First-principles data

Task: estimate the PBE0 result for Ge on Y's site next to N on O's site in cubic Y2O3 in Ia-3 (remark: Ge_Y–N_O(+5) may not be converged).
Answer: binding energy (positive if they attract) (Ge_Y(+1) + N_O(+4) → Ge_Y–N_O(+5)) 0.19 eV

Task: estimate the PBE0 result for F_O–F_O in sinoite (Si2N2O).
Answer: binding energy (positive if they attract) (F_O(+1) + F_O(+1) → F_O–F_O(+2)) -0.47 eV, binding energy (positive if they attract) (F_O(-1) + F_O(+1) → F_O–F_O(0)) 0.71 eV and binding energy (positive if they attract) (F_O(-1) + F_O(-1) → F_O–F_O(-2)) -0.48 eV

Q: What does hybrid DFT (HSE06) give for V_Si–C_Si in beta-Si3N4 (remark: C_Si–v_Si can rearrange into a lower defect; v_Si can rearrange into a lower defect)?
A: The binding energy (positive if they attract) (C_Si(0) + v_Si(0) → C_Si–v_Si(0)) is 2.36 eV.

Q: What does PBE0 give for Sn_Ga–S_O in monoclinic Ga2O3?
A: The binding energy (positive if they attract) (S_O(+2) + Sn_Ga(+1) → S_O–Sn_Ga(+3)) is -0.99 eV and the binding energy (positive if they attract) (S_O(0) + Sn_Ga(+1) → S_O–Sn_Ga(+1)) is -0.18 eV.